Calculated properties

HfNbCN (R3m), 2 + 2 superlattice; SCAN; N(E) within ~0.4 eV of E_F: 0.305 states/eV per atom
Nb2AsP (Imm2); GGA-PBE; atomic volume: 16.8 Å³/atom
PtAg4 (R-3m); PET-OMat-S (machine-learned potential); VRH shear modulus G: 33.81 GPa; Hill Young's modulus E_H: 92.15 GPa; elastic tensor component C11: 181.7 GPa; elastic tensor component C12: 90.43 GPa; elastic tensor component C13: 74.23 GPa; elastic tensor component C33: 169.4 GPa
Ag2AlInTe4 (I-4), 1 + 1 superlattice; LDA; atomic volume: 30.4 Å³/atom
SnPbS2 (P21/m), 4 + 4 superlattice; rev-vdW-DF2; reciprocal of the direction-averaged inverse hole effective mass: 0.326 m₀
K2AgP (Cmcm); GGA-PBE; E_form: -0.37 eV per atom
gallium(II) telluride, 2D sheet, two layers, turned 180°, Te over Ga; LDA; CBM depth below vacuum: 4.40 eV
MoSiC2 (P63mc); PET-OMat-S (machine-learned potential); VRH shear modulus G: 74.17 GPa; Hill Young's modulus E_H: 197.9 GPa; elastic tensor component C11: 301.4 GPa; elastic tensor component C12: 161.6 GPa; elastic tensor component C13: 114.2 GPa; elastic tensor component C33: 415.1 GPa
europium digermanide (P6/mmm); MACE-MPA-0 (machine-learned potential); E_form: -0.51 eV per atom
Ti6AlInC2 (Pmma), 2 + 2 superlattice; GGA-PBE; theoretical energy band gap: 0.00 eV
Sn2Pb2S2SeTe (Pm), 2 + 2 superlattice; GGA-PBEsol (remark: doubtful: the gap is so narrow that the bands may be inverted); reciprocal of the direction-averaged inverse hole effective mass: 0.207 m₀
Ti2PdPtGeSi (Pmm2), 1 + 1 superlattice; PET-MAD-S 1.6+D3(BJ) (machine-learned potential); E_form: -0.82 eV per atom
Pb2GeSn (P3m1); GGA-PBE; N(E) within ~0.4 eV of E_F: 0.335 states/eV per atom
TaSSe, sheet, two layers, parallel, Se over a hollow; rev-vdW-DF2; N(E) within ~0.2 eV of E_F: 0.801 states/eV per atom; bilayer binding energy: 0.427 J/m^2
InGaO2, 2D sheet, two layers, parallel, O over O; optB88-vdW (remark: doubtful); ionization potential: 7.67 eV
hafnium diselenide, 2D sheet, two layers, turned 180°, Se over Se; LDA; theoretical direct band gap: 0.893 eV
GeBi2Te4, sheet, two layers, parallel, Te over Bi; GGA-PBE; theoretical energy band gap: 0.80 eV
SrEuSi4 (I-4m2); GGA-PBEsol; magnetic moment: 1.14 Bohr magnetons per atom
Cd4MgZnN4 (P4/mmm), 1 + 1 superlattice; SevenNet-l3i5 (machine-learned potential); E_form: 0.40 eV per atom
CuNiInSb (Pm), 1 + 1 superlattice; LDA; theoretical energy band gap: 0.00 eV
ε-tantalum mononitride (P-62m); GGA-PBE; N(E) within ~0.4 eV of E_F: 0.111 states/eV per atom
BaNi2AsP (Cmme), 2 + 2 superlattice; MACE-MPA-0 (machine-learned potential); compression modulus: 65 GPa
tungsten telluride, 2D sheet, two layers, parallel, Te over a hollow; rev-vdW-DF2; theoretical energy band gap: 1.06 eV
BaSrZrSnO6 (P4mm), 1 + 1 superlattice; rigid-ion Morse (force field); VRH shear modulus G: 97.41 GPa; Hill Young's modulus E_H: 244.8 GPa; maximum phonon frequency at Γ (simulation cell): 882.1 1/cm; Voigt-Reuss-Hill Poisson ratio ν_VRH: 0.256; v_L (polycrystal): 6.918 km/s; polycrystalline shear wave velocity: 3.960 km/s